Simulation summary

Task: estimate the DFT-r2SCAN result for thorium digermanide in Cmmm, orthorhombic.
Answer: G-modulus 55 GPa and Young's modulus E 138 GPa